Simulation summary

a shorted capacitor of wurtzite Al0.67Sc0.33N (0001) between Ti-ended TiN(111) electrodes, 8 cation planes thick, ordered alloy with zigzag chains of the rarer cation, rock-salt TiN strained to fit the film, abrupt single-domain model, with 1/3 H added for each outermost cation at its top interface, polarized toward the top interface / PBEsol on r2SCAN+rVV10 geometries (remark: not checked against measurements; the electrode is strained by up to 5.6%; includes any change in the interface's reconstruction) / interface hydrogenation energy with respect to the stoichiometric interface and H₂ at 0 K, with no corrections applied -1.08 eV per H added